DFT results

Calculations on a substitutional Mg atom in the top layer of W(110) with RPBE on rescaled rev-vdW-DF2 geometries (remark: the same calculation in rev-vdW-DF2 missed its lab check on pure metals) yield a Mg_W defect formation energy with chemical potentials from solid Mg and solid W of -0.09 eV and a segregation energy E_seg with respect to the same type of site at a depth of 4.4 Å (negative if this site is favoured) of -1.33 eV.

Calculations on As in place of one Al atom 1.1 Å below the Al-terminated Al3Ti(110) surface with BEEF-vdW on rescaled rev-vdW-DF2 geometries (remark: the same calculation in rev-vdW-DF2 missed its lab check on pure metals) yield a substitution energy of As for Al (As referenced to gas-phase AsH3 minus 3/2 H2, Al to solid Al) of -1.09 eV and a segregation energy E_seg with respect to the same type of site at a depth of 4.0 Å (negative if this site is favoured) of -0.15 eV.

Calculations on the NiSi2(111) slab with one Mo atom substituted at the Ni site 3.8 Å below its Si-terminated surface with r2SCAN+rVV10 on rescaled rev-vdW-DF2 geometries (remark: the same calculation in rev-vdW-DF2 missed its lab check on pure metals) yield an incorporation energy of Mo in place of Ni with respect to crystalline Mo and ferromagnetic crystalline Ni of 2.28 eV.

Calculations on Zn in place of one Si atom 4.2 Å below the Si-terminated TaSi2(10-12) surface with rev-vdW-DF2 (remark: this method missed its lab check on pure metals) yield a Zn_Si defect formation energy with chemical potentials from solid Zn and solid Si of 1.01 eV.